ordered Hg<sub>0.5</sub>Zn<sub>0.5</sub>Br<sub>2</sub>, 2D sheet, lattice fixed to that of CdZnBr<sub>4</sub>
functional: GGA-PBEsol
EA: 4.60 eV

intermetallic TaAl<sub>5</sub> (#164)
functional: EAM (force field)
remark: doubtful: it relaxed to a cell whose proportions differ from the given one's by over 8%
V/N: 17.2 A^3/atom

MgCdZn2O4 (Pm)
functional: WC
electron band mass: 0.16 mₑ

intermetallic KNa<sub>3</sub>In<sub>2</sub>Al<sub>2</sub> (#115), +1% strain along [110], no Poisson relaxation
functional: GGA-PBEsol
DOS within ~0.2 eV of E<sub>F</sub>: 0.203 states/eV per atom
strain-induced change in total energy: 0.213 meV per atom
longitudinal stress in uniaxial tension (+) or compression (−): 0.436 GPa